Simulation summary

When HfPt2Se6 (space group C2/m) is calculated with rSCAN, the computed smallest direct gap is 1.090 eV.
We ran PBEsol+D3(BJ) on CsF6KS (space group P312, no. 149) and found that its computed VBM–CBM gap is 4.06 eV.